Simulation summary

According to PBEsol+D3, In2GaAlN4 (Imm2) (+2% (001) biaxial strain) has a conduction-band effective mass of 0.13 m0.
According to HSE06, CdGa4As4Se (R3m) has a theoretical band gap E$_{g}$ of 1.17 eV.